Computed values

- orthorhombic Mg3CrAu10Hg2 in Pmm2: PBE magnetization M 0.22 μB/atom
- tetragonal Cr2PdB in I-4: PBE magnetization M 0.00 μB/atom
- trigonal MoVS2Se2 in P3m1: LDA magnetization M 0.00 μB/atom
- orthorhombic HfVO4 in Pmmn, at p = 8 GPa: PBEsol magnetization M 0.17 μB/atom
- rhombohedral MnZrO3 in R3c, under biaxial strain of -3% in the (0001) plane, other dimensions fixed: PBE magnetization M 0.00 μB/atom
- cubic Ni3Pt in Pm-3m, cell parameters taken from Ni3Fe: PBE (remark: doubtful) magnetization M 0.62 μB/atom [experimental value: unstrained Ni3Pt (Cu3Au type, Pm-3m): saturation moment per atom = 0.415 μB (0 K, ordered state)]
- LiCrNBr in P-6m2, at 4 GPa: vdW-DF-cx magnetization M 0.28 μB/atom
- monoclinic NaLi2VF6 in P21/c: PBE+U magnetization M 0.20 μB/atom